First-principles data

formula & symmetry & case & functional & remark & result \\
\hline
tetragonal ZnO (zinc oxide) & I4cm, tetragonal & (110) surface plane, 13.5 Å film & r2SCAN-L & doubtful: it includes the strain energy of another functional's geometry & surface energy 1.01 J/m² \\
ScMoC2 & - & (11-20) film, about 8 Å thick (on the ordered crystal's own axes), with Hf for the outermost Sc & r²SCAN & doubtful & work function 3.94 eV \\